Calculated properties

bond scission of adsorbed CH<sub>2</sub>CH(CH<sub>2</sub>)NC(CH<sub>3</sub>)NC(CH<sub>2</sub>)CH<sub>2</sub> that gives CH<sub>3</sub>CNCH(CH<sub>2</sub>)CH<sub>2</sub>* and CH<sub>2</sub>C(CH<sub>2</sub>)N* on the Al-terminated (100) surface of NiAl by r²SCAN+rVV10//rev-vdW-DF2 (remark: not checked against measurements) → ΔE<sub>r</sub> (each adsorbed species calculated separately) -0.77 eV
hydroxylated α-Al2O3(0001), with 15.3 bridging OH per nm², reaction O-H* + Ga2Cl6 → O-Ga2Cl5* + HCl (first ligand exchange), 1.37 nm² cell by rev-vdW-DF2//r²SCAN+rVV10 (remark: not checked against measurements) → energy change from the separated reactants to the separated products, at the energetically preferred site found -1.44 eV
SiO<sub>2</sub>(101) (α-cristobalite, 4.9 single silanols/nm²), reaction O-AlMeCl* + H → O-AlCl(CH2)* + H2 (hydrogen abstraction by a radical; following O-H* + AlMe2Cl → O-AlMeCl* + CH4; the grafted Al is bonded to one O and one OH of the surface), 1.63 nm² supercell by RPBE//r²SCAN+rVV10 (remark: not checked against measurements) → overall reaction energy ΔE (isolated reactants → isolated products) -0.17 eV, energy of reaction with all products still adsorbed, relative to the isolated reactants -0.16 eV, desorption energy of the gas-phase product -0.01 eV
the reaction (MeCp)* → cyclo[C(CH2)CHCHCHCH]* + H* on Hf/N-terminated HfN(100) by r²SCAN+rVV10//rev-vdW-DF2 (remark: not checked against measurements) → ΔE<sub>r</sub> (each adsorbed species calculated separately) -0.68 eV
carbon-depositing step CCO* → CO* + C* on the (100) face of iridium by optB88-vdW//rev-vdW-DF2 (remark: not checked against measurements) → ΔE<sub>r</sub> (each adsorbed species calculated separately) -0.95 eV
SiCl<sub>2</sub>F<sub>2</sub>* → SiClF<sub>2</sub>* + Cl* on Si-terminated ZrSi<sub>2</sub>(021) (c < a < b) by RPBE//rev-vdW-DF2 (remark: not checked against measurements) → ΔE<sub>r</sub> (each adsorbed species calculated separately) -1.02 eV
reaction Ta((CH3)3CN)(N(CH3)2)(NH3)* → Ta((CH3)3CN)(N(CH3)2)(NH2)* + H* on N-terminated ε-TaN(10-11) by RPBE//rev-vdW-DF2 (remark: this method puts whole depositions too far uphill) → ΔE<sub>r</sub> (each adsorbed species calculated separately) -1.46 eV
the reaction SiHCl3* → SiHCl2* + Cl* on Si-terminated NiSi2(111) precovered with 8.7 Cl per nm², 1.15 nm² cell by optB88-vdW//rev-vdW-DF2 (remark: not checked against measurements; the surface itself rearranges; the layer rearranges into a higher form than its reference, and a lower one may exist; an adsorbed state may be short-lived) → ΔE<sub>r</sub> (each adsorbed species calculated separately) 1.88 eV
dissociation of adsorbed HF into adsorbed F and H on Rh(100) by RPBE//rev-vdW-DF2 (remark: not checked against measurements) → ΔE<sub>r</sub> (each adsorbed species calculated separately) -0.19 eV
bond-breaking step N<sub>2</sub>O* → NO* + N* on chlorine-precovered molybdenum (110), 8.9 Cl nm⁻², surface cell area 1.12 nm² by optB88-vdW//rev-vdW-DF2 (remark: not checked against measurements; the layer rearranges into a higher form than its reference, and a lower one may exist; an adsorbed state may be short-lived) → ΔE<sub>r</sub> (each adsorbed species calculated separately) -1.58 eV
H/AlN(0001), with the reaction site excluded from the H coverage, reaction GaCl(g) + NH2* → NH(GaHCl)* (insertion in a surface bond) at a surface Al atom, three-quarters of the surface atoms H-terminated, an adjacent Al among them, A = 1.00 nm² per cell by RPBE//r²SCAN+rVV10 (remark: not checked against measurements; other bonds change too; the surface rearranged as it relaxed) → reaction energy relative to the separated reactants -0.65 eV
H-terminated Ge(110) except at the reaction site, reaction I* + H* → HI(g) (recombinative desorption) at two bonded surface atoms (Ge-I and Ge-H), 1.36 nm² surface cell by HSE06-D3(BJ)//r²SCAN+rVV10 (remark: not checked against measurements) → reaction energy including product desorption 2.52 eV, ΔE<sub>r</sub> to the adsorbed product state, prior to desorption 2.00 eV, desorption energy of the gaseous product 0.52 eV
amorphous GeS<sub>2</sub> network, reaction Ge-S + HBr → Ge-Br + H-S of one molecule with one Ge-S bond, for cleavage of one 2.35 Å bond selected for a low transition-state energy, where the attacked Ge has 2 S neighbors and the departing S has 2 Ge neighbors, with an Ge–S–Ge angle of 83° by r²SCAN on r²SCAN+rVV10 geometries (remark: the same calculation in r2SCAN+rVV10 missed its lab check on reaction energies; a learned potential made the glass) → net reaction energy E<sub>rxn</sub> (reference: molecule in vacuum and empty glass matrix, negative values favorable) -0.57 eV
amorphous Ta<sub>2</sub>O<sub>5</sub> network, reaction Ta-O + CH3OH → Ta-OCH3 + H-O of one molecule with one Ta-O bond, mean value for 3 representative bonds by r²SCAN+rVV10 (remark: this method missed its lab check on reaction energies; a learned potential made the glass; the search is unsure in glasses with a metal; at some sites the attacked bond doesn't fully break; at some sites it includes a lasting rearrangement of the glass) → net reaction energy E<sub>rxn</sub> (reference: molecule in vacuum and empty glass matrix, negative values favorable) 1.09 eV
the reaction SiF3* → SiF2* + F* on Co/Si-terminated CoSi2(110) by RPBE//rev-vdW-DF2 (remark: not checked against measurements) → ΔE<sub>r</sub> (each adsorbed species calculated separately) 0.44 eV
elementary step *SiI<sub>3</sub> → *SiI<sub>2</sub> + *I on the Ni/Si-terminated (010) facet of NiSi in the cell setting with b < a < c by optB88-vdW//rev-vdW-DF2 (remark: not checked against measurements; an adsorbate has partly split) → ΔE<sub>r</sub> (each adsorbed species calculated separately) -0.67 eV